polar orthorhombic (Pca21) Hf0.5Zr0.5O2 with Ge on 6.25% of the cation sites and Ce on 6.25% of the cation sites, stress-free, one quasi-random Hf14Zr14Ge2Ce2O64 cell, uniform polarization reversal through the tetragonal structure / PBEsol (remark: not checked against measurements; probably an upper bound) / ferroelectric switching barrier: 13.7 meV per formula unit